Calculated properties

Cu3Cs3P2 (space group R-3m, no. 166) by HSE06 hybrid DFT => calculated min. direct gap 2.04 eV, calculated band gap including spin-orbit coupling 1.86 eV
cubic rubidium tantalate, (211) slab by r2SCAN meta-GGA => IP 6.1 eV